crystal & space group & system & functional & remark & cell spin magnetic moment [μB] & maximum local spin moment [μB] \\
\hline
ordered In$_{0.75}$Ga$_{0.25}$P$_{0.75}$As$_{0.25}$ & P3m1 & neutral missing arsenic atom (v$_{\mathrm{As}}$), periodic cell with 32 atoms & HSEsol & doubtful & 0.500 & 0.063 \\